1. gaseous WF6(PMe3), name: hexafluoro(trimethylphosphine)tungsten: B2GP-PLYP-D3(BJ)//ωB97X-D3(BJ) (remark: not checked against measurements) vertical ionization energy 10.30 eV, adiabatic IP (cation fragments into a weakly bound complex) 7.43 eV, vertical EA 1.36 eV, adiabatic electron affinity for forming the anion as weakly bound fragments 2.61 eV, vertical detachment energy (VDE) of the anion as a loosely bound fragment complex 3.73 eV
2. gaseous SnFI2, name: fluorodiiodotin: CCSD(T)//ωB97X-D3(BJ) (remark: not checked against measurements) vertical ionization energy 8.72 eV, adiabatic IP 8.13 eV, adiabatic electron affinity (EA_a) 3.96 eV
3. gaseous SiOF(OH), name: fluoro(hydroxo)oxosilicon: CCSD(T)//ωB97X-D3(BJ) (remark: not checked against measurements) vertical ionization energy 11.68 eV, adiabatic IP 11.03 eV, vertical EA 0.27 eV, adiabatic electron affinity (EA_a) 1.02 eV, anion VDE 2.29 eV
4. gaseous GeMe3(CH2Ph), name: (benzyl)trimethylgermane: ωB97M-V//ωB97X-D3(BJ) (remark: not checked against measurements) vertical ionization energy 8.24 eV, adiabatic IP 7.76 eV
5. gaseous AlH2(NEt2), name: (diethylamido)dihydridoaluminium: r2SCAN-D4//ωB97X-D3(BJ) (remark: this method's mean absolute error is over its lab check's limit) vertical ionization energy 8.15 eV
6. gaseous SiHEt3, name: triethylsilane: PBE0-D3(BJ)//ωB97X-D3(BJ) (remark: not checked against measurements) vertical ionization energy 9.56 eV, adiabatic IP 8.74 eV
7. gaseous MnF2, name: manganese difluoride: ωB97M-V//ωB97X-D3(BJ) (remark: not checked against measurements) vertical ionization energy 11.60 eV, adiabatic IP 11.13 eV, vertical EA 1.21 eV, adiabatic electron affinity (EA_a) 1.24 eV, anion VDE 1.28 eV
8. gaseous Ni(allyl)2, name: bis(allyl)nickel: r2SCAN-D4//ωB97X-D3(BJ) (remark: not checked against measurements) vertical ionization energy 7.47 eV, adiabatic electron affinity (EA_a) -0.06 eV, anion VDE 0.91 eV
9. gaseous OsH4, name: osmium tetrahydride: r2SCAN-D4//ωB97X-D3(BJ) (remark: not checked against measurements) vertical ionization energy 9.11 eV, adiabatic IP 8.56 eV, vertical EA 0.61 eV, adiabatic electron affinity (EA_a) 1.07 eV, anion VDE 1.62 eV
10. gaseous SiMe2(CF3), name: dimethyl(trifluoromethyl)silicon: CCSD(T)//ωB97X-D3(BJ) (remark: not checked against measurements) vertical ionization energy 8.39 eV, adiabatic IP 7.31 eV, vertical EA 1.07 eV, anion VDE 2.39 eV
11. gaseous Si(OH)2, name: dihydroxosilicon: PBE0-D3(BJ)//ωB97X-D3(BJ) (remark: not checked against measurements) vertical ionization energy 9.58 eV, adiabatic IP 8.94 eV
12. gaseous SiI(NMe2), name: (dimethylamido)iodosilicon: r2SCAN-D4//ωB97X-D3(BJ) (remark: not checked against measurements) vertical ionization energy 8.32 eV, adiabatic IP 7.98 eV, vertical EA 0.27 eV, adiabatic electron affinity (EA_a) 0.82 eV, anion VDE 1.59 eV
13. gaseous FeOF2, name: difluorooxoiron: CCSD(T)//ωB97X-D3(BJ) (remark: not checked against measurements) vertical ionization energy 11.97 eV, vertical EA 3.05 eV, adiabatic electron affinity (EA_a) 3.70 eV, anion VDE 4.25 eV
14. gaseous NbO(OMe), name: methoxooxoniobium: PBE0-D3(BJ)//ωB97X-D3(BJ) (remark: not checked against measurements) vertical ionization energy 7.23 eV, adiabatic IP 6.99 eV, vertical EA 0.81 eV
15. gaseous Zn(GeH3)Cl, name: chloro(germyl)zinc: PBE0-D3(BJ)//ωB97X-D3(BJ) (remark: not checked against measurements) vertical ionization energy 10.28 eV, adiabatic IP 9.64 eV, adiabatic electron affinity (EA_a) 0.74 eV, anion VDE 1.71 eV
16. gaseous GeH3Cl, name: chlorogermane: B2GP-PLYP-D3(BJ)//ωB97X-D3(BJ) vertical ionization energy 11.31 eV
17. gaseous WO2(OMe), name: methoxodioxotungsten: B2GP-PLYP-D3(BJ)//ωB97X-D3(BJ) (remark: not checked against measurements) vertical ionization energy 9.10 eV, adiabatic IP 8.50 eV, vertical EA 1.77 eV, adiabatic electron affinity (EA_a) 1.98 eV, anion VDE 2.12 eV
18. gaseous Rh(CO)(CNMe), name: carbonyl(methyl isocyanide)rhodium: PBE0-D3(BJ)//ωB97X-D3(BJ) (remark: not checked against measurements) vertical ionization energy 6.82 eV, vertical EA 0.69 eV, adiabatic electron affinity (EA_a) 1.42 eV, anion VDE 2.14 eV
19. gaseous GeH(OH)2, name: hydridodihydroxogermanium: CCSD(T)//ωB97X-D3(BJ) (remark: not checked against measurements) vertical ionization energy 8.57 eV, adiabatic IP 7.41 eV, vertical EA 1.17 eV, adiabatic electron affinity (EA_a) 1.95 eV, anion VDE 2.67 eV
20. gaseous Sc(OMe)3, name: trimethoxoscandium: r2SCAN-D4//ωB97X-D3(BJ) (remark: not checked against measurements) vertical ionization energy 8.42 eV, adiabatic IP 8.53 eV, adiabatic electron affinity (EA_a) 0.39 eV, anion VDE 0.54 eV
21. gaseous PH(NH2), name: amidohydridophosphorus: r2SCAN-D4//ωB97X-D3(BJ) (remark: not checked against measurements; a structure keeps a stray imaginary mode) vertical ionization energy 7.62 eV, adiabatic IP 7.56 eV, adiabatic electron affinity (EA_a) 0.42 eV
22. gaseous Ge(OEt), name: ethoxogermanium: r2SCAN-D4//ωB97X-D3(BJ) (remark: not checked against measurements) vertical ionization energy 6.91 eV, adiabatic IP 6.45 eV, vertical EA 0.66 eV, adiabatic electron affinity (EA_a) 0.82 eV, anion VDE 0.94 eV
23. gaseous SnH(OH)2, name: hydridodihydroxotin: B2GP-PLYP-D3(BJ)//ωB97X-D3(BJ) (remark: not checked against measurements) vertical ionization energy 8.59 eV, adiabatic IP 7.64 eV, vertical EA 1.67 eV, adiabatic electron affinity (EA_a) 2.37 eV, anion VDE 3.12 eV
24. gaseous AlFBr2, name: dibromofluoroaluminium: PBE0-D3(BJ)//ωB97X-D3(BJ) vertical ionization energy 10.88 eV, adiabatic IP 10.59 eV